Compound & Symmetry & System & Functional & Remark & Result \\
\hline
gaseous P(OMe)3 & - & name: trimethoxyphosphine & binary-encounter-Bethe (BEB) theory on G0W0 levels//ωB97X-D3(BJ) & not checked against measurements & electron-impact ionisation rate coefficient for Maxwellian electrons at kT = 2 eV 3.3e-16 m³/s; electron-impact ionisation rate coefficient for Maxwellian electrons at kT = 3 eV 2.8e-15 m³/s; electron-impact ionisation rate coefficient for Maxwellian electrons at kT = 5 eV 1.9e-14 m³/s; electron-impact ionisation rate coefficient for Maxwellian electrons at kT = 10 eV 1.1e-13 m³/s \\
deprotonation of [Sr(SO₄)(H₂O)₇] in water to give [Sr(SO₄)(OH)(H₂O)₅]⁻, H₂O and H⁺ & - & ligand, in any protonation state: sulfate & r²SCAN-D4/SMD//B3LYP-D4 with no outer waters and a literature proton hydration energy & the same calculation in ωB97M-V/SMD missed its lab check; the method's mean absolute error on like measurements is 4.0 log units & dissociation constant (pKa, 25 °C) 17.9 \\
hexagonal gallium nitride & - & nearest-neighbor Nᵢ–Al_Ga pair, charge +1, Cs symmetry, local vibrational mode: the highest of 6, mainly a stretch of N-N & r²SCAN & - & mode frequency (harmonic) 1504 cm-1; ν̃_harm (¹⁴N → ¹⁵N at the defect's N) 1478 cm-1; harmonic frequency with ¹⁵N substituted for ¹⁴N at an N site 1.27 Å from the defect N atom 1479 cm-1 \\
the reactant complex of the gas-phase protolysis ScCp2Cl + HCOOH → Sc(HCOO)Cp2 + HCl & - & singlet & PW6B95-D3(BJ)//ωB97X-D3(BJ) & not checked against measurements & enthalpy relative to the separated reactants at 298 K -107.4 kJ/mol \\
interstitial fluorine in amorphous indium gallium zinc oxide (In:Ga:Zn = 2:3:1) & - & mean over 4 sites with 1 In + 1 Ga around the defect's anion & HSE06 & a learned potential made the glass; not checked against measurements; a lower hop is often missed; one hop doesn't show how mobile it is & smallest single-hop migration energy barrier for F at charge -1 1.06 eV \\
fluorinated anatase TiO2(001), with 4.7 terminal F per nm² & - & etch step HF(g) → F (on 1 Ti) + H (on 1 O), with the surface's Ti-F formed (HF splitting its H-F bond, starting over Ti and O), 1.28 nm² cell & transition-state theory on rev-vdW-DF2//r²SCAN+rVV10 & not checked against measurements & base-10 logarithm of the forward rate per unoccupied site in s⁻¹, from the gas at 1 Torr, 250 °C 4.8; base-10 logarithm of the forward rate per unoccupied site in s⁻¹, from the gas at 1 Torr, 600 °C 4.2 \\
CH₃C(C)O adsorbed on the Pt (111) facet & - & - & rev-vdW-DF2 & - & nearest surface Pt distance from adsorbate C 2.00 Å; r_max(C–C), adsorbate-internal bonds 1.51 Å; r(C–H) within the adsorbate 1.10 Å; r(C–O) within the adsorbate 1.22 Å \\
wurtzite InN & P63mc & Br on N's site & r²SCAN & - & shortest Br–In separation, defect charge +2 2.66 Å; off-center displacement of Br (charge state +2) 0.12 Å \\
gaseous MoH(SiCl3)Cl4 & - & - & ωB97X-D3(BJ) & - & dipole moment 1.11 D \\
amorphous Ga-Zn oxide (Ga:Zn = 2:1) & - & O atom (neighbours Ga at 1.83 Å (which has 3 O), Zn at 1.90 Å (4 O), Zn at 1.97 Å (4 O); 1.8 Å from the defect) at an O vacancy with one H 3.5 Å away (charge -1; as H on metal; the missing O was bonded to 2 Ga and 1 Zn; the metals nearest to the vacant site are Ga at 1.3 Å, Ga at 1.8 Å, Zn at 2.1 Å, Ga at 3.2 Å and Ga at 3.5 Å) & r²SCAN & such values missed their lab check; a learned potential made the glass; metals trap two of the electrons & nuclear quadrupole coupling constant C_Q of ¹⁷O 3.84 MHz; asymmetry ηQ of the quadrupole coupling tensor 0.24 \\
germanium (Ge) & Fd3̄m & S replacing Ge at the 90° Lomer dislocation, Burgers vector 1/2⟨110⟩, line along ⟨110⟩, glide plane (001), core structure: 5/7 ring, one defect per 16.1 Å of line & HSE06 on r²SCAN geometries & the same calculation in r2SCAN missed its lab check in Si; may be much too strong, as the cell's other dislocations add to the shear; an electronic state is unsure; the crystal between the cell's cores is strongly sheared & Eb to the dislocation (q = +2, Eb > 0 attractive) 1.08 eV; Eb to the dislocation (q = 0, Eb > 0 attractive) 1.41 eV \\
gaseous GaF3(CO) & - & name: carbonyltrifluorogallium & binary-encounter-Bethe (BEB) theory on G0W0 levels//ωB97X-D3(BJ) & this method missed its lab check & maximum total electron-impact ionization cross section 8.91 Å² \\
alpha-quartz silica & - & nearest-neighbor Vac_Si–S_O pair, charge +1, spin 1/2, about C1 symmetry, nucleus: O with 1 Si at 1.59 Å, 2.07 Å from the atom with the most spin & r²SCAN on HSE06 geometries & this charge is never the stable one; the sign means little, as η is near 1 & nuclear quadrupole coupling constant of ¹⁷O -5.04 MHz \\
Al6Re & Cmcm & interstitial N next to a vacancy of Al, vacancy on the 8g Al site, in a hole beside the vacant site & LAK + defect scattering theory & not checked against measurements; only the initial slope, as a whole at.% may add far less; may not be converged with the cell's size & direction-averaged residual resistivity per atomic percent in the dilute limit 91.6 μΩ cm per at.% \\
a free-standing (001) film of 6 cation layers cut from antipolar orthorhombic (Pbca) Hf0.5Zr0.5O2 & - & indexed on a 10.0 × 5.2 × 5.1 Å cell, Hf and Zr in alternate planes, bare, doped with 1 Sr for Hf and 1 O vacancy per 53 Å² cell, dopants in the outermost cation layer & one-shot HSE06 on r²SCAN+rVV10 orbitals and geometries & not checked against measurements & dissolution energy of rocksalt SrO with displaced host cations forming monoclinic HfO₂ -1.232 eV per Sr \\
bare, unpassivated (001) surface of the C54 polymorph of TiSi₂ & - & O atom (in C3CoO3; bonded to C) of reacted Co(CO)3(NO) (split into C3CoO3 (on Si and Ti), N (on Si and Ti) and O (on Si and Ti)), coverage 0.64 per nm² & RPBE ΔSCF on r²SCAN+rVV10 geometries & not checked against measurements; the thin slab distorts; the surface is metastable, as it has a lower form; other products may be lower & ΔBE(O 1s) vs. O bonded to C in Co(CO)₃(NO)(g) (adsorbate-free surface work function Φ added) -3.67 eV \\
amorphous indium zinc oxide with an atomic In:Zn ratio of 1:3 & - & O atom (bonded to 4 Zn at 1.90 to 2.05 Å), defect-free, quenched sample 7 & HSE06 on r²SCAN geometries & such values missed their lab check; a learned potential made the glass & nuclear quadrupole coupling constant C_Q of ¹⁷O 1.61 MHz \\
w-Zn₀.₆₇Mg₀.₃₃O with 2.08% Se on the anion sublattice & - & stress-free, one quasi-random Zn32Mg16O47Se cell, uniform polarization reversal through the layered hexagonal structure & r²SCAN+rVV10 & not checked against measurements & polarisation switching barrier 65.9 meV per formula unit; energy of the switched state referenced to the as-built state, dopants staying on the same sites 7.4 meV per formula unit; Ps along c (ΔP/2) 80.5 μC/cm2 \\
amorphous indium gallium oxide with an atomic In:Ga ratio of 2:1 & - & Ga atom (with a share of the trapped electrons; neighbours O at 1.83, 1.88 and 1.90 Å; nearest metal In at 2.95 Å; 2.68 Å from the defect) at an O vacancy holding one H (charge -1; as H on metal; the missing O was bonded to 4 In; nearest metals In at 2.1 Å, In at 2.2 Å, In at 2.3 Å, In at 2.4 Å and Ga at 2.7 Å) & r²SCAN & such values missed their lab check; a learned potential made the glass; it may ionize in a larger cell; metals trap two of the electrons, and in HSE06 such forms are almost never as stable as charge +1 & ⁷¹Ga quadrupole coupling constant (C_Q) 18.4 MHz; asymmetry ηQ of the quadrupole coupling tensor 0.09 \\
cubic Y2O3 & Ia-3 & Si on Y's site next to Zr on Y's site, charge 0, on the Y site with 6 O at 2.25 to 2.33 Å, atom: Si with 3 O at 1.70 to 1.71 Å and 3 Y at 2.91 to 3.02 Å, part of the defect & PBEsol ΔSCF on r²SCAN geometries & such values missed their lab check; the frozen core may make Si's shifts 10 to 20% too large & Si 2p BE shift referenced to the silicon-on-yttrium defect with charge +1 -1.47 eV \\
gaseous PhEt & - & name: ethylbenzene & binary-encounter-Bethe (BEB) theory on G0W0 levels//ωB97X-D3(BJ) & not checked against measurements & total cross section for ionization by electron impact at 10 eV 0.342 Å²; total cross section for ionization by electron impact at 12 eV 1.07 Å²; total cross section for ionization by electron impact at 15 eV 3.16 Å²; total cross section for ionization by electron impact at 20 eV 7.55 Å²; total cross section for ionization by electron impact at 30 eV 14.0 Å²; total cross section for ionization by electron impact at 50 eV 19.2 Å² \\
clean (0001)-oriented surface of La₂O₃ in the hexagonal phase & - & ligand transfer O* + SF4 → O-SF3* + F*, which hands F to a top La atom (originally bonded to 6 O), 1.20 nm² cell & ωB97M-V//r²SCAN+rVV10 & not checked against measurements & reactant adsorption energy before reaction (negative means binding) -1.28 eV; reaction energy relative to the separated reactants -1.82 eV; best-site reaction energy, ΔEr, with the separated reactants as the zero of energy -2.82 eV \\
iridium oxide (IrO₂) & P4₂/mnm & point defect Feᵢ & optB86b-vdW on r²SCAN geometries & not checked against measurements & Fe defect formation energy (reference: elemental bulk Fe) 2.22 eV \\
the reaction SiHCl3* → SiHCl2* + Cl* on Ni/Si-terminated NiSi(111) precovered with 1.7 CH2CHCH2 per nm² & - & 1.16 nm² cell & harmonic transition-state theory on rev-vdW-DF2 & this method missed its lab check on clean surfaces' barriers; any barrier to entering the layer is left out; the saddle is mainly another motion than the bond's breaking & log10(sr) at 300 °C, with sr the reactive sticking coefficient without blocking by the layer -2.3 \\
a single W adatom on Ru(0001) with Pb in a quarter of its top layer & - & - & r²SCAN+rVV10 & this method missed its lab check on metal adatoms; the adatom is metastable, as it's lower once it enters or rearranges the surface; the program warned about an electronic state; the slab's magnetism may be an artefact; the added element's arrangement is assumed & atomic adsorption energy with respect to the isolated atom (negative means binding) -6.088 eV \\
α-Al2O3 & R-3c & interstitial Ru, charge -1, spin 1/2, about C1 symmetry, nucleus: Ru with 4 O at 2.01 to 2.52 Å and 3 Al at 2.19 to 2.28 Å, part of the defect and with the most spin & HSE06 & this charge is never the stable one & Voronoi spin population of the atom 0.723 electrons; s-orbital spin population in the atom's PAW sphere 0.016 electrons; local p-channel spin population (PAW-sphere projection) 0.011 electrons; d contribution to the site's PAW-sphere spin magnetisation 0.628 electrons; f-electron spin density integrated over the atomic PAW sphere 0.001 electrons \\
amorphous Ga-Zn oxide (Ga:Zn = 1:1) & - & O atom (neighbours Ga at 1.83 Å (which has 4 O), Zn at 1.89 Å (4 O), Zn at 1.90 Å (4 O)), defect-free, quenched sample 3, 1 eV broadening, energy scale calibrated to ZnO's measured peak & r²SCAN with half a core hole & such values missed their lab check; a learned potential made the glass & onset energy of the oxygen K-edge NEXAFS spectrum at the 0.25 Mb level 532.17 eV; center of gravity of the O K-edge absorption from 528 to 548 eV 539.05 eV; O K-edge NEXAFS peak position (1st of 3) 536.1 eV; energy of the 2nd of 3 peaks in the O K-edge XANES 538.7 eV; O K-edge photoabsorption peak location (no. 3 of 3) 542.4 eV \\
amorphous indium gallium oxide with an atomic In:Ga ratio of 3:1 & - & In atom (neighbours O at 2.06, 2.10, 2.18 and 2.29 Å; H at 1.74 Å; nearest metal In at 3.20 Å; 1.74 Å from the defect) at an O vacancy holding one H (charge -1; as H on metal; the missing O was bonded to 4 In; nearest metals In at 1.7 Å, In at 2.3 Å, In at 2.4 Å, In at 2.7 Å and In at 3.2 Å) & LAK ΔSCF on r²SCAN geometries & not checked against measurements; a learned potential made the glass; it may ionize in a larger cell; metals trap two of the electrons, and in HSE06 such forms are almost never as stable as charge +1; without the cell's charged background, about 0.2 eV higher per unit of positive charge & In 3d core-level shift (CLS) from the mean In binding energy in the pristine film -0.54 eV \\
amorphous HfO2 with 6.7 F per nm² & - & C atom (bonded to 2 H, C and Al; C-C 1.54 Å, C-Al 2.01 Å) of intact adsorbed AlEt3, coverage 0.84 per nm² & PBEsol ΔSCF on r²SCAN+rVV10 geometries & not checked against measurements; one small patch, and a learned potential made the glass; the surface is metastable, as it has a lower form & core-level shift (CLS) of C 1s relative to carbon bonded to 2 H, one C and one Al in the free AlEt3 molecule -0.54 eV \\
4H-silicon carbide & - & complex formed by substitutional vanadium on the Si site and substitutional Cl on the C site, 4H polytype, charge +1, spin 3/2, on the quasi-cubic site of C and the quasi-cubic site of Si, about Cs symmetry, nucleus: Si with 3 C at 1.83 to 1.84 Å, 1 Cl at 2.55 Å and 2 Si at 2.61 to 2.63 Å, 4.05 Å from the atom with the most spin & r²SCAN on HSE06 geometries & the isotropic part lacks core polarization & ²⁹Si a_iso -51.8 MHz; ²⁹Si dipolar hyperfine coupling T (A∥ = a_iso + 2T) -17.1 MHz \\
glassy Y₂Si₂O₇ & - & one He atom & r²SCAN on r²SCAN+rVV10 geometries & not checked against measurements; a learned potential made the glass & median over 5 cells of the minimum solution energy (relative to the free gas, negative if bound) 0.10 eV \\
gaseous Se(NH2)(NHtBu) & - & name: amido(tert-butylamido)selenium & ωB97M-V//ωB97X-D3(BJ) & not checked against measurements; the ion is at best metastable & adiabatic IE 7.41 eV; adiabatic electron affinity (AEA) -0.20 eV; first VDE of the corresponding monoanion 1.49 eV \\